{"formula": "Ca2Pd4SiGeP2", "sg": "#38", "xc": "SevenNet-0 (machine-learned potential)", "Voigt–Reuss–Hill shear modulus [GPa]": 21.96, "isotropic Young's modulus in the Voigt–Reuss–Hill (VRH) scheme [GPa]": 61.19, "VRH Poisson's ratio": 0.393, "polycrystalline longitudinal sound velocity [km s⁻¹]": 4.466, "shear sound speed (polycrystalline) [km s⁻¹]": 1.873, "ΘD (elastic) [K]": 241.8}
{"formula": "Gd3TiO", "sg": "#115", "case": "on the lattice of Gd3ZrO", "xc": "r²SCAN", "remark": "doubtful", "ω_max(Γ) of the simulation cell [cm^-1]": 349.6}
{"formula": "Ga5P3As2", "sg": "#44", "xc": "optB88-vdW", "mean atomic volume [A^3/atom]": 21.9}
{"formula": "WRu2Ag", "sg": "#40", "xc": "GGA-PBEsol", "lowest zone-centre optic mode frequency (negative when imaginary) [cm^-1]": 69.99, "electron-phonon coupling strength λ": 0.504, "300 K electron mean free path [nm]": 3.541}
{"formula": "Ti3NbC2N2", "sg": "P4mm", "xc": "HISS", "N(E) within ~0.2 eV of EF [states/eV per atom]": 0.282}
{"formula": "Ti2In2N", "sg": "R-3m", "xc": "HSE06", "computed band gap [eV]": 0.00}
{"formula": "LiScSe2", "sg": "#166", "xc": "LDA", "computed Eg (direct) [eV]": 1.792}
{"formula": "Ga7As4Sb3", "sg": "#160", "case": "at 8 GPa", "xc": "r²SCAN", "mean atomic volume [A^3/atom]": 22.9}
{"formula": "MgCdPb2P4", "sg": "#82", "xc": "HSE06", "computed Eg (direct) [eV]": 0.623}
{"formula": "SnSi3", "sg": "#166", "case": "-3% biaxial strain in the (0001) plane", "xc": "GGA-PBEsol", "mean atomic volume [A^3/atom]": 22.3}
{"formula": "NbMoRuC", "sg": "P-6m2", "xc": "PET-OMAD-S (machine-learned potential)", "ΔHf [eV atom⁻¹]": -0.20}
{"formula": "MoPt4", "sg": "I4/m", "case": "-1% biaxial strain in the (001) plane", "xc": "HSE06", "remark": "without LO-TO splitting", "highest phonon wavenumber at q = 0 (without LO–TO splitting) [cm^-1]": 180}
{"formula": "CsLiZrF6", "sg": "P312", "xc": "GGA-PBEsol", "remark": "without LO-TO splitting", "highest phonon wavenumber at q = 0 (without LO–TO splitting) [cm^-1]": 568}
{"formula": "CBiO3", "sg": "#166", "xc": "MACE-MPA-0+D3(BJ) (machine-learned potential)", "ΔHf [eV atom⁻¹]": -1.43}
{"formula": "Mg2SrWO6", "sg": "#12", "xc": "GGA-PBEsol", "electron band mass [mₑ]": 0.90}
{"formula": "SrLiAs", "sg": "#187", "xc": "r²SCAN", "remark": "without LO-TO splitting", "highest phonon wavenumber at q = 0 (without LO–TO splitting) [cm^-1]": 401}
{"formula": "RuAlO4", "sg": "#14", "xc": "HSE06", "remark": "doubtful", "computed band gap [eV]": 0.84}
{"formula": "YAl", "sg": "#221", "xc": "PET-OMAD-S (machine-learned potential)", "B0 [GPa]": 61}
{"formula": "Hf2SnPtS8", "sg": "C2/m", "xc": "GGA-PBEsol", "mean atomic volume [A^3/atom]": 21.7}
{"formula": "Ba2Nb2O7", "sg": "#12", "case": "-1.5% uniaxial strain along [010]", "xc": "LDA", "energy relative to the unstrained structure [meV per atom]": 0.184, "uniaxial stress (tension positive) [GPa]": -0.191}
{"formula": "Mg2ZnO3", "sg": "#9", "case": "-2.4% biaxial strain in the (001) plane", "xc": "HSE06", "computed Eg (direct) [eV]": 4.280}
{"formula": "FeCo2Zn", "sg": "Fm-3m", "xc": "GGA-PBEsol", "mean atomic volume [A^3/atom]": 11.0}
{"formula": "HfZr3Au2", "sg": "#99", "xc": "HSE06", "N(E) within ~0.2 eV of EF [states/eV per atom]": 0.314}
{"formula": "WMoRh2", "sg": "#65", "xc": "PET-OMAD-S (machine-learned potential)", "Voigt–Reuss–Hill shear modulus [GPa]": 140.8, "isotropic Young's modulus in the Voigt–Reuss–Hill (VRH) scheme [GPa]": 359.2, "VRH Poisson's ratio": 0.276, "polycrystalline longitudinal sound velocity [km s⁻¹]": 5.686, "shear sound speed (polycrystalline) [km s⁻¹]": 3.164, "ΘD (elastic) [K]": 431.8}